Computed values

GaCu3Sr (I4mm) was studied in r2SCAN, where its theoretical density equals 6.375 g cm⁻³, its mean nearest-neighbour (NN) spacing equals 2.604 Å, its unit-cell edge length a equals 4.401 Å, its cell length c equals 9.358 Å and its average distance from the Cu site to the atoms in its nearest-neighbour shell equals 2.463 Å.